Simulation summary

(111) face of bare copper, ordered monolayer of the phosphonic acid C6H2F5O3P (R-PO(OH)2 → RPO3H* + ½ H2, R = pentafluorophenyl), 2.6 molecules per nm², 1 per cell | optB88-vdW on rev-vdW-DF2 geometries (remark: not checked against measurements; noisy by about 0.05 eV) | work function of the uncoated surface: 5.09 eV